Calculated properties

PBE0-D3(BJ)/SMD//B3LYP-D4 predicts that the aqueous cleavage of the Si-O bond of Si(CH3)F2-OSiH3 (a cluster model of a low-k organosilicate) by water (3 further explicit waters, in pure water, an alternative to the lowest path found, associative path) (remark: this method missed its lab check) has an activation free energy at 25 °C (largest rise from the reactants or any earlier minimum) of 72.7 kJ mol⁻¹. ωB97M-V/C-PCM//B3LYP-D4 gives the cleavage of the Si–N bond in the cluster model Si(OSiH₃)(NH₂)₂–NHSiH₃ of silicon oxynitride by two HF in water (3 extra explicit H2O, [preassociated etchant] = 1 M, associative alternative to the lowest-energy path found) (remark: this method missed its lab check; ωB97M-V's Si-N barriers are far below those from measured etch rates) an activation free energy at 25 °C (largest rise from the reactants or any earlier minimum) of 51.7 kJ mol⁻¹. r2SCAN-D4/SMD//B3LYP-D4 predicts that the attack of aqueous F⁻, accompanied by NH₄⁺, on SiGe (modeled by the SiH₃-GeH₃ cluster) with rupture of the Si–Ge bond (microsolvated by 3 additional H2O, c(preassociated etchant) = 1 mol/L, associative path) (remark: this method missed its lab check; ωB97M-V's barriers for Ge and SiGe are far above those from measured etch rates) has an activation free energy at 25 °C (largest rise from the reactants or any earlier minimum) of 74.7 kJ mol⁻¹ and a common logarithm of the transition-state theory (TST) rate per bond per second with 1 molar pre-associated etchant at 25 °C of -0.3. PBE0-D3(BJ)/SMD//B3LYP-D4 predicts that the NH₃-aided aqueous reaction of water with the SiGe model cluster GeH(SiH₃)(OH)-SiH₃ that breaks the Ge–Si bond (microsolvated by 3 extra waters, 1 mol/L etchant, direct reaction without forming an adduct, not the most favorable path found) (remark: this method missed its lab check; ωB97M-V's barriers for Ge and SiGe are far above those from measured etch rates) has an activation free energy at 25 °C (largest rise from the reactants or any earlier minimum) of 118.2 kJ mol⁻¹. ωB97M-V/SMD//B3LYP-D4 predicts that OH⁻ attack, with N(CH₃)₄⁺ present, on the B-O bond of the BSG cluster BF₂-OSi(OH)₃ in water (3 extra explicit H2O, [preassociated etchant] = 1 M, associative alternative to the lowest-energy path found) (remark: this method missed its lab check; rough, as a constrained structure stands in for a saddle) has an activation free energy at 25 °C (largest rise from the reactants or any earlier minimum) of 106.6 kJ mol⁻¹. r2SCAN-D4/SMD//B3LYP-D4 predicts that the Si–Si bond of the Si cluster SiH(SiH₃)F–SiH₃ oxidized by aqueous H₂O₂ in the presence of F⁻ (+3 explicit H2O, [preassociated etchant] = 1 M, stepwise oxidation) (remark: this method missed its lab check) has a Gibbs free energy barrier at 25 °C (largest rise from the reactants or any preceding minimum, including off-path minima) of 36.7 kJ mol⁻¹ and a common logarithm of the transition-state theory (TST) rate per bond per second with 1 molar pre-associated etchant at 25 °C of 6.4. r2SCAN-D4/SMD//B3LYP-D4 gives the aqueous cleavage of the Si-O bond of Si(C2H5)(CH3)2-OSiH3 (a cluster model of a silylated oxide or low-k film) by HF (3 further explicit waters, etchant at 1 mol/L, an alternative to the lowest path found, associative path) (remark: this method missed its lab check) an activation free energy at 25 °C (largest rise from the reactants or any earlier minimum) of 105.9 kJ mol⁻¹. r2SCAN-D4/SMD//B3LYP-D4 gives the aqueous cleavage of the Si-O bond of Si(OH)3-OTi(OH)3 (a cluster model of a silicate of Ti) by acid hydrolysis with H3O⁺ (3 further explicit waters, etchant at 1 mol/L, associative path) (remark: this method missed its lab check; the metal has fewer neighbors than in many solids, so may react far more easily than its film; the metal may hold too few waters; forms with a further bridge, which can be much lower, were left out) an activation free energy at 25 °C (largest rise from the reactants or any earlier minimum) of 47.5 kJ mol⁻¹ and a log10 of the Eyring rate constant per bond (s⁻¹) at 25 °C and 1 M etchant of 4.5. r2SCAN-D4/SMD//B3LYP-D4 gives Ge–O bond cleavage in Ge(OGeH₃)₂(OH)-OGeH₃ (a cluster model of GeO₂) by HF in aqueous solution (3 additional explicit water molecules, 1 M etchant, associative mechanism) (remark: this method missed its lab check) an activation free energy at 25 °C (largest rise from the reactants or any earlier minimum) of 34.9 kJ mol⁻¹ and a log10 of the Eyring rate constant per bond (s⁻¹) at 25 °C and 1 M etchant of 6.7. r2SCAN-D4/SMD//B3LYP-D4 predicts that W–O bond cleavage in WO₂(OH)-OWO₂OH (a cluster model of WO₃) by F⁻ in aqueous solution (1 supplementary explicit water, [etchant] 1 mol/L, the new group coordinating to the metal as the first step) (remark: this method missed its lab check; rough, as its top isn't a saddle; the metal has fewer neighbors than in many solids, so may react far more easily than its film; the metal may hold too few waters; with so few waters the barrier may be far off; ωB97M-V's barriers on metals are below measured ones; forms with a further bridge, which can be much lower, were left out) has an activation free energy at 25 °C (largest rise from the reactants or any earlier minimum) of 33.8 kJ mol⁻¹ and a log10 of the Eyring rate constant per bond (s⁻¹) at 25 °C and 1 M etchant of 6.9. ωB97M-V/SMD//B3LYP-D4 gives the aqueous cleavage of the W-O bond of WO2(OH)-OWO2OH (a cluster model of WO3) by HO2⁻ (keeping its O-O bond) (3 further explicit waters, etchant at 1 mol/L, an alternative to the lowest path found, a path on which the metal first binds the new group) (remark: this method missed its lab check; the metal has fewer neighbors than in many solids, so may react far more easily than its film; the metal may hold too few waters; ωB97M-V's barriers on metals are below measured ones; forms with a further bridge, which can be much lower, were left out) an activation free energy at 25 °C (largest rise from the reactants or any earlier minimum) of 51.4 kJ mol⁻¹. PBE0-D3(BJ)/SMD//B3LYP-D4 gives the aqueous reaction of water with the WO₃ model cluster WO₂(OH)-OWO₂OH that breaks the W–O bond (2 extra explicit H2O, pure water, hydrolysis reaction) (remark: this method missed its lab check; rough, as its top isn't a saddle; the metal has fewer neighbors than in many solids, so may react far more easily than its film; the metal may hold too few waters; ωB97M-V's barriers on metals are below measured ones; forms with a further bridge, which can be much lower, were left out) an activation free energy at 25 °C (largest rise from the reactants or any earlier minimum) of 23.6 kJ mol⁻¹ and a base-10 logarithm of the per-bond Eyring rate (s⁻¹) in neat water at 25 °C of 8.7. PBE0-D3(BJ)/SMD//B3LYP-D4 predicts that the aqueous cleavage of the Si-O bond of Si(OH)3-OGe(OH)3 (a cluster model of SiGe's oxide) by OH⁻ with N(CH3)4⁺ (microsolvated by 3 additional H2O, c(preassociated etchant) = 1 mol/L, associative path) (remark: this method missed its lab check) has an activation free energy at 25 °C (largest rise from the reactants or any earlier minimum) of 48.9 kJ mol⁻¹ and a common logarithm of the transition-state theory (TST) rate per bond per second with 1 molar pre-associated etchant at 25 °C of 4.2. DLPNO-CCSD(T)/CBS//B3LYP-D4 plus ωB97M-V/SMD solvation gives the aqueous cleavage of the Si-Si bond of SiF3-SiH2OH (a cluster model of silicon) by F⁻ (3 further explicit waters, etchant at 1 mol/L, an alternative to the lowest path found, associative path) (remark: this method missed its lab check) an activation free energy at 25 °C (largest rise from the reactants or any earlier minimum) of 94.3 kJ mol⁻¹. ωB97M-V/C-PCM//B3LYP-D4 gives oxidation by aqueous HO₂⁻ of the Si–H bond in silicon modeled as a SiH(SiH₃)₂–H cluster (etchant conc. 1 M, multistep oxidation, 0 extra explicit H2O) (remark: this method missed its lab check; probably too high, as this functional overestimates saddles with a long O-O bond; with so few waters the barrier may be far off) an activation free energy at 25 °C (largest rise from the reactants or any earlier minimum) of 65.2 kJ mol⁻¹ and a log10 of the Eyring rate constant per bond (s⁻¹) at 25 °C and 1 M etchant of 1.4. LC-ωPBE-D3(BJ)/SMD//B3LYP-D4 gives the aqueous cleavage of the Si-O bond of Si(OH)3-OSO2OH (a cluster model of SiO2 in sulfuric acid) by HO2⁻ (keeping its O-O bond) (3 additional explicit water molecules, 1 M etchant, associative mechanism) (remark: this method missed its lab check) an activation free energy at 25 °C (largest rise from the reactants or any earlier minimum) of 46.3 kJ mol⁻¹ and a log10 of the Eyring rate constant per bond (s⁻¹) at 25 °C and 1 M etchant of 4.7. ωB97M-V/SMD//B3LYP-D4 predicts that Mo–O bond cleavage in MoO₂(OH)-OMoO₂OH (a cluster model of MoO₃) by H₃PO₄ in aqueous solution (no further explicit waters, etchant at 1 mol/L, an alternative to the lowest path found, a path on which the metal first binds the new group) (remark: this method missed its lab check; the metal has fewer neighbors than in many solids, so may react far more easily than its film; the metal may hold too few waters; ωB97M-V's barriers on metals are below measured ones; forms with a further bridge, which can be much lower, were left out) has an activation free energy at 25 °C (largest rise from the reactants or any earlier minimum) of 37.3 kJ mol⁻¹. ωB97M-V/C-PCM//B3LYP-D4 gives H₃O⁺-mediated Si–C bond hydrolysis in Si(OH)₃–CH₃ (low-k SiCOH cluster model) in aqueous solution (1 further explicit water, etchant at 1 mol/L, an alternative to the lowest path found, direct path with no adduct) (remark: this method missed its lab check; with so few waters the barrier may be far off) an activation free energy at 25 °C (largest rise from the reactants or any earlier minimum) of 157.0 kJ mol⁻¹. LC-ωPBE-D3(BJ)/SMD//B3LYP-D4 gives the aqueous cleavage of the Zn-Te bond of Zn(OH)(H2O)2-TeH (a cluster model of ZnTe) by HF (3 further explicit waters, etchant at 1 mol/L, a path on which the metal first binds the new group) (remark: this method missed its lab check; a structure keeps a stray imaginary mode; the metal has fewer neighbors than in many solids, so may react far more easily than its film; the metal may hold too few waters; ωB97M-V's barriers on metals are below measured ones) an activation free energy at 25 °C (largest rise from the reactants or any earlier minimum) of 52.0 kJ mol⁻¹ and a log10 of the Eyring rate constant per bond (s⁻¹) at 25 °C and 1 M etchant of 3.7. ωB97M-V/C-PCM//B3LYP-D4 predicts that the Si-Si bond-breaking attack of HF₂⁻(aq) on the SiF₃-SiH₂F cluster model of silicon (3 additional explicit water molecules, 1 M etchant, associative mechanism) (remark: this method missed its lab check) has an activation free energy at 25 °C (largest rise from the reactants or any earlier minimum) of 60.2 kJ mol⁻¹ and a log10 of the Eyring rate constant per bond (s⁻¹) at 25 °C and 1 M etchant of 2.3. PBE0-D3(BJ)/SMD//B3LYP-D4 gives neutral Si–N hydrolysis of Si(OH)₃-NHSiH₃ (Si3N4 cluster model) in water (in pure water, 2 extra waters treated explicitly, associative pathway other than the most favorable one found) (remark: this method missed its lab check; ωB97M-V's Si-N barriers are far below those from measured etch rates) an activation free energy at 25 °C (largest rise from the reactants or any earlier minimum) of 96.1 kJ mol⁻¹. LC-ωPBE-D3(BJ)/SMD//B3LYP-D4 predicts that the Si(NH₂)₃-NH₂ + HF reaction in water (Si–N bond breaking, silicon nitride cluster model) (+1 explicit H₂O, etchant 1 mol/L, alternative associative pathway (not the lowest-barrier one found)) (remark: this method missed its lab check; ωB97M-V's Si-N barriers are far below those from measured etch rates) has an activation free energy at 25 °C (largest rise from the reactants or any earlier minimum) of 21.5 kJ mol⁻¹. ωB97M-V/SMD//B3LYP-D4 gives the reaction of Si(OH)₃-OH with the HF₂⁻ ion in water that breaks the Si-O bond (4 additional explicit water molecules, 1 M etchant, associative mechanism) (remark: this method missed its lab check) an activation free energy at 25 °C (largest rise from the reactants or any earlier minimum) of 48.7 kJ mol⁻¹, a log10 of the Eyring rate constant per bond (s⁻¹) at 25 °C and 1 M etchant of 4.3 and a dilute-limit log k at 25 °C (k = second-order Eyring rate constant per bond in M⁻¹ s⁻¹) of 4.3. ωB97M-V/SMD//B3LYP-D4 gives the aqueous reaction of water with the SiGe model cluster Si(GeH₃)(OH)₂-GeH₃ that breaks the Si–Ge bond (1 additional explicit water molecule(s), neat water, direct mechanism without adduct) (remark: this method missed its lab check; ωB97M-V's barriers for Ge and SiGe are far above those from measured etch rates) an activation free energy at 25 °C (largest rise from the reactants or any earlier minimum) of 87.5 kJ mol⁻¹ and a base-10 logarithm of the per-bond Eyring rate (s⁻¹) in neat water at 25 °C of -2.5. r2SCAN-D4/SMD//B3LYP-D4 predicts that the aqueous cleavage of the Si-N bond of Si(OPO(OH)2)(OH)2-NHSiH3 (a cluster model of nitride in phosphoric acid) by HF with H3PO4 (microsolvated by 3 additional H2O, c(preassociated etchant) = 1 mol/L, associative path) (remark: this method missed its lab check; ωB97M-V's Si-N barriers are far below those from measured etch rates) has a Gibbs free energy barrier at 25 °C (largest rise from the reactants or any preceding minimum, including off-path minima) of 58.0 kJ mol⁻¹ and a common logarithm of the transition-state theory (TST) rate per bond per second with 1 molar pre-associated etchant at 25 °C of 2.6. r2SCAN-D4/SMD//B3LYP-D4 gives OH⁻ attack on a SiF₃-OSiH₃ cluster representing SiO₂ with Si–O bond rupture in aqueous medium (2 additional explicit water molecules, 1 M etchant, associative pathway, not the lowest path found) (remark: this method missed its lab check; rough, as a constrained structure stands in for a saddle) an activation free energy at 25 °C (largest rise from the reactants or any earlier minimum) of 65.7 kJ mol⁻¹. ωB97M-V/C-PCM//B3LYP-D4 predicts that the aqueous cleavage of the Ti-O bond of Ti(OH)F2-OTi(OH)3 (a cluster model of TiO2) by acid hydrolysis with H3O⁺ (3 further explicit waters, etchant at 1 mol/L, hydrolysis) (remark: this method missed its lab check; the metal has fewer neighbors than in many solids, so may react far more easily than its film; the metal may hold too few waters; ωB97M-V's barriers on metals are below measured ones; forms with a further bridge, which can be much lower, were left out) has an activation free energy at 25 °C (largest rise from the reactants or any earlier minimum) of 52.0 kJ mol⁻¹ and a log10 of the Eyring rate constant per bond (s⁻¹) at 25 °C and 1 M etchant of 3.7. ωB97M-V/C-PCM//B3LYP-D4 predicts that the oxidation of the Ge–Si bond in GeH(OH)₂-SiH₃ (a cluster model of SiGe) by aqueous H₂O₂ in the presence of HF (explicit solvation +3 H2O, 1 M etchant, components pre-bound, alternative to the lowest path located, stepwise oxidation) (remark: this method missed its lab check; ωB97M-V's barriers for Ge and SiGe are far above those from measured etch rates) has an activation free energy at 25 °C (largest rise from the reactants or any earlier minimum) of 74.0 kJ mol⁻¹. PBE0-D3(BJ)/SMD//B3LYP-D4 gives the aqueous-phase scission of the Si–Si bond in SiF₃-SiF₃ (a molecular model of silicon) by HF (3 additional explicit water molecules, 1 M etchant, associative pathway, not the lowest path found) (remark: this method missed its lab check; rough, as a constrained structure stands in for a saddle) an activation free energy at 25 °C (largest rise from the reactants or any earlier minimum) of 85.3 kJ mol⁻¹. ωB97M-V/C-PCM//B3LYP-D4 predicts that Si-N scission by HO₂⁻(aq) (no O-O scission in the anion, SiCN modeled as the cluster Si(CH₃)₂(NH₂)-NHSiH₃) (3 additional explicit water molecules, 1 M etchant, associative pathway, not the lowest path found) (remark: this method missed its lab check; ωB97M-V's Si-N barriers are far below those from measured etch rates) has an activation free energy at 25 °C (largest rise from the reactants or any earlier minimum) of 99.4 kJ mol⁻¹. PBE0-D3(BJ)/SMD//B3LYP-D4 predicts that OH⁻-induced splitting of the W–N bond in the oxidized tungsten nitride surface model WO₂(OH)-NHWO₂OH under aqueous conditions (3 extra explicit H2O, [etchant] = 1 M, hydrolysis pathway) (remark: this method missed its lab check; the metal has fewer neighbors than in many solids, so may react far more easily than its film; the metal may hold too few waters; ωB97M-V's barriers on metals are below measured ones; forms with a further bridge, which can be much lower, were left out) has an activation free energy at 25 °C (largest rise from the reactants or any earlier minimum) of 8.3 kJ mol⁻¹ and a log10 of the Eyring rate constant per bond (s⁻¹) at 25 °C and 1 M etchant of 11.3. PBE0-D3(BJ)/SMD//B3LYP-D4 gives the aqueous cleavage of the Ge-Si bond of GeH2-Si on an edge of a ten-atom cage cut from silicon and capped with H, as on a (100) face, with Si elsewhere (a cluster model of SiGe) by F⁻ (3 extra explicit H2O, [etchant] = 1 M, direct route, no adduct) (remark: this method missed its lab check; ωB97M-V's barriers for Ge and SiGe are far above those from measured etch rates) an activation free energy at 25 °C (largest rise from the reactants or any earlier minimum) of 161.2 kJ mol⁻¹ and a log10 of the Eyring rate constant per bond (s⁻¹) at 25 °C and 1 M etchant of -15.4.